DFT results

NiCoScHf (Amm2) was studied in HSE06, where its average volume per atom equals 15.8 A^3/atom.
Within r2SCAN, GaSb4P2As3 (Imm2) is found to have a crystallographic density D_x of 5.018 g/cc, a mean nearest-neighbour distance of 2.610 Å, a cell parameter a of 3.918 Å, a b-axis length of 3.939 Å, a c lattice constant of 36.17 Å and an average Sb-site bond length (4 nearest neighbors) of 2.742 Å.